Formula	Symmetry	Case	Functional	Remark	Result
MgHg3SSe3	Pm	-	DFT (r2SCAN)	-	maximum phonon frequency at Γ (simulation cell) 319.6 1/cm
chalcopyrite AlGaP2	-	-	BLYP	-	maximum phonon frequency at Γ (simulation cell) 414.4 1/cm
VRuPtAu	Pmmm	-	SevenNet-l3i5 (machine-learned potential)	-	maximum phonon frequency at Γ (simulation cell) 221.6 1/cm
FeRh2In	R-3m	+2% biaxial strain in the (0001) plane	SevenNet-0 (machine-learned potential)	not the ground state	maximum phonon frequency at Γ (simulation cell) 188.8 1/cm; energy relative to the unstrained structure 7.887 meV per atom; mean in-plane normal stress in the tension-positive convention 4.154 GPa
cesium rubidium thallium bromide Cs2Rb2TlBr5	C2	-	DFT-LDA	-	maximum phonon frequency at Γ (simulation cell) 115.5 1/cm
Ba2BiSbO6	R-3	-	MACE-MPA-0 (machine-learned potential)	-	maximum phonon frequency at Γ (simulation cell) 665.3 1/cm
rock-salt AlP	-	-	DFT-LDA	-	maximum phonon frequency at Γ (simulation cell) 316.5 1/cm
MgAs2	Pna21	-	DFT (r2SCAN)	-	maximum phonon frequency at Γ (simulation cell) 314.5 1/cm
BiSBr	P-1	-	PET-OMAD-S+D3(BJ) (machine-learned potential)	-	maximum phonon frequency at Γ (simulation cell) 287.4 1/cm
cesium rubidium gold fluoride CsRbAu2F8	Imm2	-	DFT (PBEsol)	-	maximum phonon frequency at Γ (simulation cell) 585.6 1/cm
Y2SeSTe	Imm2	-	hybrid DFT (HSE06)	-	maximum phonon frequency at Γ (simulation cell) 260.8 1/cm; formation energy referenced to the Immm phases of Y2Se2Te and Y2S2Te 12.20 meV per atom
Cu2GaAlS4	I-4	-	hybrid DFT (HSE06)	-	maximum phonon frequency at Γ (simulation cell) 437.7 1/cm
Ca-Mg-Ag-La compound CaMgAgLa	Imm2	-	PET-OMAD-S (machine-learned potential)	-	maximum phonon frequency at Γ (simulation cell) 206.5 1/cm; formation energy referenced to the Fm-3m phases of CaMg2La and CaAg2La 28.11 meV per atom
chalcopyrite AlCuS2	-	-	SevenNet-0 (machine-learned potential)	-	maximum phonon frequency at Γ (simulation cell) 404.0 1/cm
AlGaMgSeS2Te	P1	-	DFT (r2SCAN)	-	maximum phonon frequency at Γ (simulation cell) 431.6 1/cm; formation energy referenced to the P1 phases of MgGaAlSe3Te and MgGaAlS3Te 1.961 meV per atom
In2SiGeS6	Cm	-	DFT-LDA	-	maximum phonon frequency at Γ (simulation cell) 554.0 1/cm; formation energy referenced to the C2/m phases of InGeS3 and InSiS3 2.137 meV per atom
Fe-Co-Ga compound FeCo2Ga4	I4/mmm	-	SevenNet-l3i5 (machine-learned potential)	-	maximum phonon frequency at Γ (simulation cell) 291.4 1/cm
In4AsPBi2	I-4	-	WC	-	maximum phonon frequency at Γ (simulation cell) 293.9 1/cm; formation energy referenced to the I-42d phases of In2AsBi and In2PBi 0.461 meV per atom
mercury zinc selenide Hg2ZnSe3	Imm2	-	DFT (PBEsol)	doubtful: differences from other cells or methods may come from unequal k-meshes, smearings or other settings	maximum phonon frequency at Γ (simulation cell) 210.1 1/cm
Cd3SeTe2	I-4m2	-	SG4	-	maximum phonon frequency at Γ (simulation cell) 170.6 1/cm
In2GaAlP4	I-4	-	DFT (PBEsol)	-	maximum phonon frequency at Γ (simulation cell) 427.9 1/cm; formation energy referenced to the I-42m phases of In3AlP4 and Ga3AlP4 2.496 meV per atom
Cs2Rb3KAt6	Cm	-	PET-MAD-S 1.6 (machine-learned potential)	-	maximum phonon frequency at Γ (simulation cell) 97.42 1/cm; formation energy referenced to the P-3m1 phases of CsK2At3 and CsRb2At3 1.504 meV per atom
wurtzite HgTe	P63mc	-	SevenNet-l3i5 (machine-learned potential)	-	maximum phonon frequency at Γ (simulation cell) 126.3 1/cm
Se3S	P1	-	rVV10	-	maximum phonon frequency at Γ (simulation cell) 378.9 1/cm; mixing energy relative to S and Se in the C2221 structure 15.45 meV per atom